Computed values

Task: estimate the r2SCAN meta-GGA result for the Σ21 (111) twist grain boundary in rock-salt MgO.
Answer: minimum Mg-Mg distance 2.66 Å, shortest Mg–O separation 1.83 Å and minimum O-O distance 2.70 Å

Task: estimate the r2SCAN meta-GGA result for a Mo vacancy in molybdenum in Im-3m, cubic (remark: this method missed its lab check on diffusion in compounds, but not in pure metals).
Answer: formation energy 3.12 eV

Task: estimate the rev-vdW-DF2 result for Mg adatom on a freestanding 2H-WSe2 monolayer.
Answer: stable charge state at midgap Fermi level 0.00 e

Q: What does HSE06 hybrid DFT give for a defect pair of a C-for-O substitution and an O monovacancy in monoclinic hafnium oxide in P2_1/c, monoclinic (charge -1, spin 1/2, on the O site with 4 Hf at a mean 2.20 Å and the O site with 3 Hf at a mean 2.08 Å, about C1 symmetry, nucleus: Hf with 6 O at 2.03 to 2.24 Å, with the most spin)?
A: The net spin within the atom's Voronoi cell is 0.325 electrons, the s-projected spin magnetization within the atom's PAW sphere is 0.007 electrons, the N_p↑ − N_p↓ in the atom's PAW sphere is 0.009 electrons and the d-orbital spin population in the atom's PAW sphere is 0.138 electrons.

Q: What does PBEsol on HSE06 geometries give for Ag on Si's site in diamond cubic Si in Fd-3m (charge 0, spin 1/2, about Cs symmetry, nucleus: Si with 3 Si at 2.32 to 2.35 Å and 1 Ag at 2.48 Å, 3.97 Å from the atom with the most spin) (remark: not the lowest state that a search found; not HSE06's ground state; may be spin-contaminated; sensitive to the k-mesh)?
A: The net spin within the atom's Voronoi cell is -0.164 electrons.

Q: What does detailed balance with unit sticking on rev-vdW-DF2 give for the cyclic adsorbate cyclo[C(CH2)CHCHCHCH] on an Ir(211) slab (remark: this method missed its lab check on binding energies)?
A: The log10 k_des (s⁻¹) at 200 °C is -23.7, the log10 k_des (s⁻¹) at 300 °C is -16.3 and the log10 k_des (s⁻¹) at 400 °C is -11.1.

Task: estimate the RPBE//rev-vdW-DF2 result for SiBrCH3 adsorbed on Si-terminated C49-TiSi2(021) (axes a < c < b) (remark: the same calculation in rev-vdW-DF2 missed its lab check; some starts fell apart, so it may be short-lived).
Answer: energy of formation from CH4(g), SiH4(g), HBr(g) and H2(g) -0.59 eV

Task: estimate the HSE06 hybrid DFT result for Mo on Si's site in 4H-SiC in P63mc (on the quasi-cubic site of Si, net spin 2 μB at charge 0 and 3 μB at charge -1) (remark: the spin is unsure; such energies were too low in their lab check).
Answer: vertical electron photoionization energy of the defect in charge state -1 0.36 eV and vertical emission energy for radiative capture of a hole by the defect in charge state -1 2.78 eV

Task: estimate the r2SCAN+rVV10 result for La-doped wurtzite GaN with La on 16.7% of cation sites (film orientation (0001), +1% biaxial strain, Ga40La8N48 simulation cell, one quasi-random structure) (remark: not checked against measurements).
Answer: longitudinal wave velocity along the c axis at constant electric displacement 6.83 km/s

Task: estimate the r2SCAN+rVV10 result for the reaction N-[C6H12BO2]* + MoCl5 → N-MoCl4* + [C6H12BO2]Cl at a full inhibitor layer of pinacolborane (bound by HBpin + H* → BC6H12O2* + H2; 1.7 per nm²) on amorphous Si3N4 with surface densities of 4.3 NH2 and 4.3 NH per nm² (A = 1.16 nm² per cell) (remark: one patch of a glass that a learned potential made; the slab has a lower form).
Answer: q_B(reacting N, TS) from Bader charge analysis -1.56 e, q_B(reacting B, TS) from Bader charge analysis 2.26 e, q_B(reacting Mo, TS) from Bader charge analysis 2.06 e and q_B(reacting Cl, TS) from Bader charge analysis -0.73 e

Q: What does RPBE//rev-vdW-DF2 give for SiN(CH3)2 adsorbed on Si-terminated tetragonal MoSi2(112) (remark: the same calculation in rev-vdW-DF2 missed its lab check; some starts fell apart, so it may be short-lived)?
A: The energy of formation from CH4(g), NH3(g), SiH4(g) and H2(g) is 2.20 eV.

Task: estimate the r2SCAN+rVV10 result for a free-standing (101) slab of tetragonal (P42/nmc) HfO2 with 6 cation layers (indexed on a 3.6 × 3.6 × 5.2 Å cell, bare, doped with 1 Ce for Hf per 45 Å² cell, dopants in the outermost cation layer) (remark: not checked against measurements; the doped film is only metastable).
Answer: average effective coordination number of Ce 6.5, mean Ce–ligand bond length 2.309 Å, average Bader charge on the cerium atoms 2.39 e and avg. bond-vector change (far from dopants) 0.00 Å

Q: What does harmonic transition-state theory on r2SCAN+rVV10//rev-vdW-DF2 give for the surface reaction Ti(NH3)Br4_ads → Ti(NH2)Br4_ads + H_ads on TiN(100), N/Ti termination (remark: the same calculation in rev-vdW-DF2 missed its lab check on barriers; a much lower path may exist)?
A: The log10 k_f(200 °C) in s⁻¹ is -5.4, the log10 k_f(300 °C) in s⁻¹ is -2.3, the log10 k_f(400 °C) in s⁻¹ is -0.2 and the 300 °C reverse rate constant per site at unit coverages, log10(k/s⁻¹) is 3.3.

Q: What does DFT (PBEsol) give for the N-terminated rock-salt TaN(111) / CsCl-type NiAl(110) junction (sequence from the lowest layer up, 11:8 near-coincidence of surface cells, strains within 1.8%, 8° rotation between one crystal's close-packed rows and the next's) (remark: the same calculation in r2SCAN missed its lab check; an idealized interface)?
A: The work of adhesion of NiAl on TaN is 1.57 J/m2.

Task: estimate the rev-vdW-DF2 result for the IrCl3(a) + SiCl3(a) → IrCl2(a) + SiCl4(a) step at the silicon-terminated (011) plane of IrSi (indexed with b < a < c) (remark: this method puts whole depositions too far uphill; a bond is so stretched that an adsorbate may be little more than its pieces).
Answer: energy change of the surface reaction, each species adsorbed on its own 0.74 eV

Task: estimate the r2SCAN-D4/SMD//B3LYP-D4 result for the aqueous reaction in which water splits the Si-O bond of the Zr-silicate cluster Si(OH)3-OZr(OH)3 (alternative associative route rather than the lowest found, in neat water with 3 additional explicit waters) (remark: this method missed its lab check; the metal has fewer neighbors than in many solids, so may react far more easily than its film; the metal may hold too few waters; forms with a further bridge, which can be much lower, were left out).
Answer: ΔG‡ at 25 °C (maximum rise in G from the reactants or any prior minimum) 79.2 kJ/mol